Computed values

r2SCAN run on Be3CdS3Se (space group R3m) finished: formation energy = -0.94 eV/atom
rev-vdW-DF2 run on ZrS2, sheet finished: ionization potential = 6.60 eV